According to DFT-r2SCAN, Al$_8$Pd$_7$Ni in R3, no. 146 has a formation energy of -0.89 eV per atom.
According to rVV10, CaZnAsCl in R-3m has a formation energy of -1.38 eV per atom.